Simulation summary

Q: What does r²SCAN+rVV10 give for Ag$_{16}$Zn$_8$Sn$_7$MoTe$_8$S$_{24}$ [Cm] (remark: the magnetic order is undecided)?
A: The magnetic moment per atom is 0.03 μB per atom.

Task: estimate the r²SCAN+rVV10 result for RbGaSe$_3$ [P2$_1$/c].
Answer: magnetic moment per atom 0.00 μB per atom

Q: What does r²SCAN give for Hf$_4$ZrMnSb$_2$ [I4/mcm]?
A: The magnetic moment per atom is 0.22 μB per atom.

Q: What does HSE06+D3 give for Y$_2$GeI$_2$ [R$\bar{3}$m]?
A: The magnetic moment per atom is 0.00 μB per atom.

Q: What does r²SCAN give for Mg$_5$Hf$_3$ [P$\bar{6}$m2]?
A: The magnetic moment per atom is 0.00 μB per atom.

Task: estimate the r²SCAN result for Sr$_2$AgCd [Amm2].
Answer: magnetic moment per atom 0.00 μB per atom

Task: estimate the r²SCAN result for K$_5$GeAs$_3$ [Pnma].
Answer: magnetic moment per atom 0.00 μB per atom

Task: estimate the HSE result for monoclinic Cu$_2$SiS$_3$.
Answer: magnetic moment per atom 0.00 μB per atom

Q: What does r²SCAN give for Bi$_{16}$ZrTi$_{15}$O$_{56}$ [P$\bar{1}$]?
A: The magnetic moment per atom is 0.00 μB per atom.

Task: estimate the HSEsol result for Bi$_{11}$In$_{20}$GaSe$_{48}$ [F222].
Answer: magnetic moment per atom 0.00 μB per atom

Task: estimate the r²SCAN+rVV10 result for K$_2$GeSe$_3$ [P$\bar{1}$].
Answer: magnetic moment per atom 0.00 μB per atom

Task: estimate the r²SCAN+rVV10 result for HfTiInN [P$\bar{3}$m1].
Answer: magnetic moment per atom 0.00 μB per atom

Task: estimate the r²SCAN result for NiRh$_3$B$_3$ [R$\bar{3}$].
Answer: magnetic moment per atom 0.00 μB per atom

Q: What does r²SCAN give for BiAsO4 [C2/c]?
A: The magnetic moment per atom is 0.00 μB per atom.

Task: estimate the r²SCAN result for RaSrAuSi3 [Fmmm].
Answer: magnetic moment per atom 0.00 μB per atom

Q: What does r²SCAN+rVV10 give for In$_{24}$HfAs$_7$Se$_{24}$ [P1] (remark: the magnetic order is undecided)?
A: The magnetic moment per atom is 0.02 μB per atom.

Task: estimate the r²SCAN result for Nb$_2$Ru$_3$Ge$_2$ [R3m].
Answer: magnetic moment per atom 0.00 μB per atom

Task: estimate the r²SCAN+U result for cubic SrVO3 [Pm-3m].
Answer: magnetic moment per atom 0.20 μB per atom

Task: estimate the r²SCANh result for Ga$_{26}$SbN$_{27}$ [Fm$\bar{3}$m].
Answer: magnetic moment per atom 0.00 μB per atom

Task: estimate the r²SCAN+rVV10 result for Y$_4$ThN$_5$ [I4/m].
Answer: magnetic moment per atom 0.00 μB per atom

Q: What does r²SCAN give for Sc2IrGa8 [P4/mmm]?
A: The magnetic moment per atom is 0.00 μB per atom.

Q: What does HSE give for Rb3PbF6 [P21/c] (remark: the magnetic order is undecided)?
A: The magnetic moment per atom is 0.00 μB per atom.

Q: What does r²SCAN+U+rVV10 give for MnSeO$_4$ (manganese selenate) [Pnma]?
A: The magnetic moment per atom is 0.00 μB per atom.

Task: estimate the r²SCANh result for Al$_{31}$BC$_{16}$Se$_8$S$_8$ [P1].
Answer: magnetic moment per atom 0.00 μB per atom